DFT results

Formula, Space group, System, Functional, Remark, Result, expt.
La₂Pd₄Ga₃Al₃, P6/mmm, +2% biaxial strain in the (10-10) plane, PBE, doubtful, elastic strain energy 8.171 meV per atom, -
RbCrSn₃O₈, Cm, -, PBE+U, -, magnetic moment 0.2 μB/atom, -
HfTiO4, P21212, -, PBE, doubtful, conduction-band effective mass 3.92 m0, -
Ruddlesden-Popper Sr2SnO4, I4/mmm, "+2% biaxial strain in the (001) plane, other dimensions held", r2SCAN, -, conduction-band effective mass 0.36 m0, -
CsP₄F₁₃, I4̄, -0.75% uniaxial strain along [001], SevenNet-l3i5 (machine-learned potential), -, cell volume per atom 18 Å^3/atom, -
Ba₄RuCrO₈, P4/mmm, -, r2SCAN, -, magnetic moment 0.0 μB/atom, -
In₂ClI, Amm2, "+1.5% uniaxial strain along [010], other dimensions held", rev-vdW-DF2, -, conduction-band effective mass 0.27 m0, -
ferroelectric LiNbO3, R3c, -, GW (G₀W₀@PBE), -, computed band gap 5.0 eV, "optical gap 3.9 eV (single crystal, 298 K, approximate, absorption edge near 320 nm, undoped, unreduced)"